{"formula": "F-terminated α-quartz SiO2(0001) (9.7 F/nm²)", "case": "etch step (*O)SiF3 + H(g) → *O• + SiHF3(g) (H• breaking the last Si-O back bond, from the Si side; once the site has reacted with 1 HF), 1.44 nm² supercell", "xc": "transition-state theory on HSE06-D3(BJ)//r²SCAN+rVV10", "remark": "this method missed its lab check on barriers; a lower path may exist; its electronic state is in doubt; semilocal DFT tends to lower or remove radicals' barriers", "log10 of the rate of crossing the barrier in s⁻¹ (from the gas at 1 Torr, per free site, 25 °C)": -38.2, "log10 of the rate of crossing the barrier in s⁻¹ (from the gas at 1 Torr, per free site, 250 °C)": -19.6, "log10 of the rate of crossing the barrier in s⁻¹ (from the gas at 1 Torr, per free site, 600 °C)": -9.7}
{"formula": "Si(100)-(2×1), with one F on each dimer atom", "case": "etch step CF3(g) → CF3 (on the site's neighbour Si), with none of the surface's bonds parted (the first reaction of CF3• near the Si-Si back bond of (*Si)2(*SiF)SiF), 1.18 nm² cell", "xc": "transition-state theory on HSE06-D3(BJ)//r²SCAN+rVV10", "remark": "this method missed its lab check on barriers; another bond may react more easily; semilocal DFT tends to lower or remove radicals' barriers", "log10 of the rate of crossing the barrier in s⁻¹ (from the gas at 1 Torr, per free site, 25 °C)": -4.8, "log10 of the rate of crossing the barrier in s⁻¹ (from the gas at 1 Torr, per free site, 250 °C)": -2.2, "log10 of the rate of crossing the barrier in s⁻¹ (from the gas at 1 Torr, per free site, 600 °C)": -0.6, "log10 of the rate constant of crossing the barrier in s⁻¹ (from the adsorbed state, 25 °C)": 3.7, "log10 of the rate constant of crossing the barrier in s⁻¹ (from the adsorbed state, 250 °C)": 7.1}
{"formula": "Ge(100)-2×1 with the dangling bond of every dimer atom saturated by one F", "case": "etch step (*Ge)GeF3 + HCl(g) → *GeH + GeClF3(g) (HCl breaking the last Ge-Ge back bond; once the site has reacted with 2 F2), 1.28 nm² supercell", "xc": "transition-state theory on RPBE//r²SCAN+rVV10", "remark": "r2SCAN+rVV10 missed its lab check on barriers; other bonds change too", "log10 of the rate of crossing the barrier in s⁻¹ (from the gas at 1 Torr, per free site, 25 °C)": -26.8, "log10 of the rate of crossing the barrier in s⁻¹ (from the gas at 1 Torr, per free site, 250 °C)": -14.3, "log10 of the rate of crossing the barrier in s⁻¹ (from the gas at 1 Torr, per free site, 600 °C)": -7.5}
{"formula": "(0001) surface of β-Si3N4 terminated by NH2 (6.0 nm⁻²) and NH (6.0 nm⁻²)", "case": "etch step (*N)SiF3 + PF3(g) → *N(PF2) + SiF4(g) (PF3 breaking the last Si-N back bond; once the site has reacted with 2 HF), 1.50 nm² supercell", "xc": "transition-state theory on rev-vdW-DF2//r²SCAN+rVV10", "remark": "r2SCAN+rVV10 missed its lab check on barriers", "log10 of the rate of crossing the barrier in s⁻¹ (from the gas at 1 Torr, per free site, 25 °C)": -24.8, "log10 of the rate of crossing the barrier in s⁻¹ (from the gas at 1 Torr, per free site, 250 °C)": -13.9, "log10 of the rate of crossing the barrier in s⁻¹ (from the gas at 1 Torr, per free site, 600 °C)": -7.9, "log10 of the rate constant of crossing the barrier in s⁻¹ (from the adsorbed state, 25 °C)": -18.1, "log10 of the rate constant of crossing the barrier in s⁻¹ (from the adsorbed state, 250 °C)": -5.7, "log10 of the rate constant of crossing the barrier in s⁻¹ (from the adsorbed state, 600 °C)": 1.0}